DFT results

Crystal	Space group	Case	Method	Remark	Highest Γ-point phonon frequency [1/cm]
ordered Si<sub>0.5</sub>Sn<sub>0.5</sub>	P-6m2, no. 187	at 1 GPa	GFN1-xTB (tight binding)	without LO-TO splitting	487